Calculated properties

- trigonal VPbGe in No. 151: PET-OMat-S (machine-learned potential) V/N 19 A^3/atom